First-principles data

[r²SCAN] cubic iridium in No. 225, compressive loading in the [100] direction, uniaxial stress state (remark: not checked against measurements; approximate; only a few wavevectors were tested): Cauchy stress at the first lattice instability (soft-phonon type) = 46.1 GPa, engineering compression strain at which the crystal first becomes unstable = 9.3 %
[r²SCAN] Ta in Im-3m, in shear on (110) along [001], other stresses relaxed (remark: not checked against measurements; approximate; only a few wavevectors were tested): Cauchy stress at the first lattice instability (soft-phonon type) = 9.46 GPa, shear strain (engineering) at the first loss of stability = 16.2 %
[r²SCAN] Al in Fm-3m, in uniaxial strain normal to (110), lateral lattice held (remark: not checked against measurements; approximate; only a few wavevectors were tested): Cauchy stress at the first lattice instability (soft-phonon type) = 10.9 GPa, critical engineering tensile strain εc for the first lattice instability = 15.6 %
[r²SCAN] LiNbO3 in R3c, LiNbO3-type structure, in biaxial tension in (0001), equal strains in the plane, free along its normal (remark: not checked against measurements; approximate; only a few wavevectors were tested): true stress at the onset of the first instability (elastic) = 9.30 GPa, biaxial engineering strain at first instability = 5.5 %
[r²SCAN] cubic calcium fluoride in No. 225, CaF2 prototype, tensile axis ∥ [111], all other σij = 0 (remark: not checked against measurements; approximate; only a few wavevectors were tested): Cauchy stress at the first lattice instability (soft-phonon type) = 6.36 GPa, critical engineering tensile strain εc for the first lattice instability = 11.2 %
[r²SCAN] cubic cobalt disilicide in No. 225, fluorite phase, compressive loading parallel to [111], uniaxial stress condition (remark: not checked against measurements; approximate; only a few wavevectors were tested): Cauchy stress at the first lattice instability (soft-phonon type) = 20.7 GPa, engineering compression strain at which the crystal first becomes unstable = 6.5 %
[r²SCAN] cubic titanium mononitride in No. 225, under uniaxial strain perpendicular to (100), in-plane lattice parameters fixed (remark: not checked against measurements; approximate; only a few wavevectors were tested): Cauchy stress at the first lattice instability (soft-phonon type) = 29.7 GPa, critical engineering tensile strain εc for the first lattice instability = 7.6 %
[r²SCAN] RuAl in Pm-3m, in shear on (123) along [11-1], other stresses relaxed (remark: not checked against measurements; run without spin, though a magnetic state lies lower at the highest stress; approximate; only a few wavevectors were tested): Cauchy stress at the first lattice instability (soft-phonon type) = 18.1 GPa, shear strain (engineering) at the first loss of stability = 18.2 %
[r²SCAN] orthorhombic titanium disilicide in No. 70, C54 structure, axes b < a < c, in biaxial tension in (100), equal strains in the plane, free along its normal (remark: not checked against measurements; approximate; only a few wavevectors were tested): true stress at the onset of the first instability (elastic) = 23.8 GPa, biaxial engineering strain at first instability = 8.3 %
[r²SCAN] cubic metallic rhodium in No. 225, stretched along [100] with all other stress components relaxed to a constant 4 GPa hydrostatic pressure, stress and strain in excess of their hydrostatic values (remark: not checked against measurements; run without spin, though a magnetic state lies lower at the highest stress; approximate; only a few wavevectors were tested): Cauchy stress at the first lattice instability (soft-phonon type) = 29.9 GPa, critical engineering tensile strain εc for the first lattice instability = 11.1 %
[r²SCAN] cubic copper in No. 225, [100] tensile deformation with full transverse and shear relaxation (remark: not checked against measurements; approximate; only a few wavevectors were tested): true stress at the onset of the first instability (elastic) = 9.78 GPa, critical engineering tensile strain εc for the first lattice instability = 9.3 %
[r²SCAN] hexagonal ruthenium metal in No. 194, compressive loading in the [101̄0] direction, uniaxial stress state (remark: not checked against measurements; approximate; only a few wavevectors were tested): Cauchy stress at the first lattice instability (soft-phonon type) = 61.8 GPa, engineering compression strain at which the crystal first becomes unstable = 10.1 %
[r²SCAN] cubic tungsten in No. 229, compressive loading in the [111] direction, uniaxial stress state (remark: not checked against measurements; approximate; only a few wavevectors were tested): true stress at the onset of the first instability (elastic) = 164.0 GPa, engineering compression strain at which the crystal first becomes unstable = 17.5 %
[r²SCAN] cubic gallium(III) arsenide in No. 216, compressive loading in the [110] direction, uniaxial stress state (remark: not checked against measurements; approximate; only a few wavevectors were tested): true stress at the onset of the first instability (elastic) = 25.1 GPa, engineering compression strain at which the crystal first becomes unstable = 15.0 %